Simulation summary

## cubic Ni₂MgSb in Fm3̄m, #225
r²SCAN+rVV10 results
spin polarisation of the current, negative for the minority spin: 0.00 %
root-mean-square Fermi velocity: 6.87 10⁵ m/s
lowest plasma frequency of any direction: 5.84 eV
resistivity times mean free path: 10.1 10⁻¹⁶ Ω m²
resistivity times mean free path, along the best axis: 10.1 10⁻¹⁶ Ω m²
resistivity times mean free path, along the worst axis: 10.1 10⁻¹⁶ Ω m²

## orthorhombic AuK₃Te in Cmcm, #63
r²SCAN results
electronic permittivity by r2SCAN: 4.07

## hexagonal BaBi₂O₇B₂ in P6₃/m, #176
r²SCAN+rVV10 results
formation energy: -2.27 eV/atom

## tetragonal MnZn₃S₄ in I4̄2m, #121
r²SCAN results
largest atomic moment: 4.19 μB
magnetisation: 0.00 T
lead of parallel spins over the best other order: -6 meV per magnetic atom